DFT results

compound & case & method & remark & nearest-neighbour H_ads–Ru_surf distance [Å] & d(H–H) in the adsorbate [Å] \\
\hline
H2 on Ru(10-15) in the presence of preadsorbed EtCp (2.4 ligands/nm²) & 1.69 nm² cell & rev-vdW-DF2 & it may split as it lands & 1.74 & 0.92 \\